Computed values

beta-Nb2C, partner: Cu(111), face: (0 0 1) by a learned potential, on a structure that it relaxed and DFT didn't -> Wad on Cu(111) (MLIP energies and geometry, not DFT-relaxed) 4.02 J/m2